Simulation summary

crystal & system & theory & remark & result \\
\hline
amorphous multicomponent oxide with In, Ga and Zn cations in a mole ratio of 2:1:2 & O atom (of a hydroxyl; neighbours Ga at 2.04 Å (which has 5 O), Ga at 2.07 Å (5 O), Zn at 2.13 Å (5 O); H at 0.974 Å; 0.97 Å from the defect) at interstitial H (charge +1; as a hydroxyl; nearest metals Ga at 2.3 Å, Zn at 2.4 Å, Ga at 2.5 Å, Ga at 2.9 Å and In at 3.3 Å), convolved with a 1 eV broadening function, energies calibrated on the observed peak of ZnO & r2SCAN with a full core hole & such values missed their lab check; a learned potential made the glass; includes a lasting rearrangement of the glass & oxygen K-edge XAS onset (0.25 Mb cross-section threshold) 534.15 eV; absorption-weighted mean photon energy ⟨E⟩ at the O K edge from 528 to 548 eV 539.61 eV; O K-edge XAS peak position (1st of 3 peaks) 536.3 eV; E$_{peak}$ (O K-edge XAS, 2nd of 3 peaks) 540.4 eV; hν at O K-edge XAS peak 3 of 3 544.3 eV \\
amorphous InGaZnO4 of low density (5.24 g/cm³) & O atom (neighbours Zn at 1.88 Å (which has 4 O), Zn at 2.01 Å (4 O), Zn at 2.09 Å (4 O), In at 2.20 Å (5 O)), defect-free, quenched sample 3, 1 eV broadening, energy scale calibrated to ZnO's measured peak & r2SCAN with a full core hole & such values missed their lab check; a learned potential made the glass & oxygen K-edge XAS onset (0.25 Mb cross-section threshold) 531.76 eV; absorption-weighted mean photon energy ⟨E⟩ at the O K edge from 528 to 548 eV 538.36 eV; X-ray energy at which the O K-edge absorption has its only peak 536.2 eV \\
amorphous In-Ga oxide (In:Ga = 1:1) & O atom (of those within 4 Å) whose 1s level changes most at an O vacancy (charge 0) & r2SCAN with a full core hole & such values missed their lab check; a learned potential made the glass; some sites may ionize in a larger cell; some sites aren't minima in HSE06; some sites include a lasting rearrangement of the glass & O K-edge onset (σ = 0.25 Mb, 1 eV broadening, calibrated to expt. ZnO peak, avg. of 16 sites) 531.66 eV; lowest site-resolved O K-edge NEXAFS onset (16 sites, threshold of 0.25 Mb, spectra broadened by 1 eV and calibrated to the experimental peak of ZnO) 530.97 eV; highest O K-edge XAS onset energy among 16 sites (at a cross section of 0.25 Mb, broadened by 1 eV, aligned to the experimental ZnO peak) 533.12 eV; SD (1σ) of the O K-edge XANES onset energy over 16 sites 0.64 eV; centre of gravity of the oxygen K-edge absorption spectrum over 528–548 eV, with 1 eV broadening and calibration to the measured peak of ZnO, averaged across 16 sites 538.47 eV; centroid energy E$_{c}$ of the O K-edge X-ray absorption spectrum (integration window 528–548 eV, 1 eV broadening, measured ZnO peak as energy calibrant, smallest value for 16 sites) 537.94 eV \\
amorphous In2O3 & O atom (neighbours In at 2.12 Å (which has 6 O), In at 2.12 Å (6 O), In at 2.13 Å (6 O)), defect-free, quenched sample 4, 1 eV broadening, energy scale calibrated to ZnO's measured peak & r2SCAN with a full core hole & such values missed their lab check; a learned potential made the glass & oxygen K-edge XAS onset (0.25 Mb cross-section threshold) 531.13 eV; absorption-weighted mean photon energy ⟨E⟩ at the O K edge from 528 to 548 eV 537.80 eV; O K-edge XAS peak position (1st of 3 peaks) 533.2 eV; E$_{peak}$ (O K-edge XAS, 2nd of 3 peaks) 536.1 eV; hν at O K-edge XAS peak 3 of 3 538.3 eV \\
amorphous multicomponent oxide with In, Ga and Zn cations in a mole ratio of 1:3:6 & O atom (neighbours Ga at 1.87 Å (which has 4 O), Zn at 2.07 Å (4 O), Zn at 2.07 Å (4 O), In at 2.24 Å (5 O)), sample 3, generated by quenching, no defect introduced, smeared by 1 eV, energy axis anchored to the peak position measured for ZnO & LAK with a full core hole on r2SCAN geometries & such values missed their lab check; a learned potential made the glass & oxygen K-edge XAS onset (0.25 Mb cross-section threshold) 532.13 eV; absorption-weighted mean photon energy ⟨E⟩ at the O K edge from 528 to 548 eV 538.67 eV; O K-edge XAS peak position (1st of 3 peaks) 534.5 eV; E$_{peak}$ (O K-edge XAS, 2nd of 3 peaks) 537.7 eV; hν at O K-edge XAS peak 3 of 3 544.0 eV \\
non-crystalline In-Zn oxide of metal composition In:Zn = 1:1 & O atom (neighbours Zn at 1.93 Å (which has 4 O), Zn at 1.96 Å (4 O), Zn at 2.01 Å (4 O), In at 2.22 Å (6 O)), sample 3, generated by quenching, no defect introduced, smeared by 1 eV, energy axis anchored to the peak position measured for ZnO & r2SCAN with a full core hole & such values missed their lab check; a learned potential made the glass & oxygen K-edge XAS onset (0.25 Mb cross-section threshold) 532.14 eV; absorption-weighted mean photon energy ⟨E⟩ at the O K edge from 528 to 548 eV 538.42 eV; O K-edge XAS peak position (1st of 2 peaks) 534.4 eV; E$_{peak}$ (O K-edge XAS, 2nd of 2 peaks) 537.4 eV \\
amorphous In-Ga-Zn oxide (In:Ga:Zn = 1:1:2) & O atom (of a hydroxyl; neighbours Ga at 1.94 Å (which has 4 O), Zn at 2.05 Å (4 O), Zn at 2.21 Å (5 O); H at 0.998 Å; 1.0 Å from the defect) at interstitial H (charge +1; as a hydroxyl; nearest metals Ga at 2.4 Å, Zn at 2.5 Å, Zn at 2.6 Å, Zn at 2.8 Å and Ga at 2.9 Å), 1 eV broadening, energy scale calibrated to ZnO's measured peak & r2SCAN with half a core hole & such values missed their lab check; a learned potential made the glass & oxygen K-edge XAS onset (0.25 Mb cross-section threshold) 534.30 eV; absorption-weighted mean photon energy ⟨E⟩ at the O K edge from 528 to 548 eV 540.18 eV; X-ray energy at which the O K-edge absorption has its only peak 540.6 eV \\
amorphous Ga$_{2}$O$_{3}$ & O atom (of a hydroxyl; neighbours Ga at 2.01 Å (which has 5 O), Ga at 2.07 Å (5 O); H at 0.974 Å; 0.97 Å from the defect) at interstitial H (charge +1; as a hydroxyl; nearest metals Ga at 2.5 Å, Ga at 2.6 Å, Ga at 2.6 Å, Ga at 3.2 Å and Ga at 3.3 Å), convolved with a 1 eV broadening function, energies calibrated on the observed peak of ZnO & LAK with a full core hole on r2SCAN geometries & such values missed their lab check; a learned potential made the glass & oxygen K-edge XAS onset (0.25 Mb cross-section threshold) 533.77 eV; absorption-weighted mean photon energy ⟨E⟩ at the O K edge from 528 to 548 eV 539.23 eV; O K-edge XAS peak position (1st of 3 peaks) 535.8 eV; E$_{peak}$ (O K-edge XAS, 2nd of 3 peaks) 540.5 eV; hν at O K-edge XAS peak 3 of 3 544.4 eV \\
amorphous multicomponent oxide with In, Ga and Zn cations in a mole ratio of 1:2:1 & O atom (neighbours Ga at 1.83 Å (which has 4 O), In at 2.06 Å (5 O), Zn at 2.19 Å (5 O)), sample 2, generated by quenching, no defect introduced, smeared by 1 eV, energy axis anchored to the peak position measured for ZnO & r2SCAN with half a core hole & such values missed their lab check; a learned potential made the glass & oxygen K-edge XAS onset (0.25 Mb cross-section threshold) 531.18 eV; absorption-weighted mean photon energy ⟨E⟩ at the O K edge from 528 to 548 eV 538.56 eV; O K-edge XAS peak position (1st of 4 peaks) 533.3 eV; E$_{peak}$ (O K-edge XAS, 2nd of 4 peaks) 536.2 eV; hν at O K-edge XAS peak 3 of 4 538.5 eV; energy of the 4th of 4 peaks in the oxygen K-edge X-ray absorption spectrum 541.9 eV \\
amorphous multicomponent oxide with In, Ga and Zn cations in a mole ratio of 1:1:4 & O atom (neighbours Zn at 1.96 Å (which has 4 O), Zn at 1.97 Å (4 O), Zn at 2.01 Å (4 O), In at 2.22 Å (6 O)), sample 1, generated by quenching, no defect introduced, smeared by 1 eV, energy axis anchored to the peak position measured for ZnO & LAK with a full core hole on r2SCAN geometries & such values missed their lab check; a learned potential made the glass & oxygen K-edge XAS onset (0.25 Mb cross-section threshold) 531.65 eV; absorption-weighted mean photon energy ⟨E⟩ at the O K edge from 528 to 548 eV 538.64 eV; O K-edge XAS peak position (1st of 4 peaks) 533.0 eV; E$_{peak}$ (O K-edge XAS, 2nd of 4 peaks) 536.0 eV; hν at O K-edge XAS peak 3 of 4 539.4 eV; energy of the 4th of 4 peaks in the oxygen K-edge X-ray absorption spectrum 546.8 eV \\
amorphous In-Ga-Zn oxide (In:Ga:Zn = 3:1:1) & O atom (of a hydroxyl; neighbours Zn at 1.97 Å (which has 4 O), In at 2.20 Å (6 O); H at 0.988 Å; 0.99 Å from the defect) at interstitial H (charge +1; as a hydroxyl; nearest metals Zn at 2.4 Å, In at 2.6 Å, Ga at 2.7 Å, In at 3.1 Å and In at 3.1 Å), 1 eV broadening, energy scale calibrated to ZnO's measured peak & r2SCAN with a full core hole & such values missed their lab check; a learned potential made the glass & oxygen K-edge XAS onset (0.25 Mb cross-section threshold) 533.09 eV; absorption-weighted mean photon energy ⟨E⟩ at the O K edge from 528 to 548 eV 539.44 eV; O K-edge XAS peak position (1st of 2 peaks) 534.7 eV; E$_{peak}$ (O K-edge XAS, 2nd of 2 peaks) 538.7 eV \\
amorphous multicomponent oxide with In, Ga and Zn cations in a mole ratio of 5:1:6 & O atom (neighbours In at 2.07 Å (which has 5 O), In at 2.16 Å (6 O), In at 2.20 Å (6 O)), sample 2, generated by quenching, no defect introduced, smeared by 1 eV, energy axis anchored to the peak position measured for ZnO & r2SCAN with a full core hole & such values missed their lab check; a learned potential made the glass & oxygen K-edge XAS onset (0.25 Mb cross-section threshold) 531.30 eV; absorption-weighted mean photon energy ⟨E⟩ at the O K edge from 528 to 548 eV 537.97 eV; O K-edge XAS peak position (1st of 4 peaks) 533.1 eV; E$_{peak}$ (O K-edge XAS, 2nd of 4 peaks) 534.5 eV; hν at O K-edge XAS peak 3 of 4 538.9 eV; energy of the 4th of 4 peaks in the oxygen K-edge X-ray absorption spectrum 544.4 eV \\